Simulation summary

At the r2SCAN-L level, pre-perovskite PbTiO3 in I4/m shows a computed energy band gap of 2.42 eV.
According to r2SCAN, Ti4MoCo in Cmmm, no. 65 has a Debye characteristic temperature from elastic data of 393.3 K.
At the r2SCAN level, Ba2LaTaO6 in R-3, no. 148 shows a computed direct band gap of 4.271 eV.
At the PBEsol+D3 level, Freon 12 in Fdd2, no. 43 (pressurized to 4 GPa) shows an average electron effective mass of 2.46 mₑ.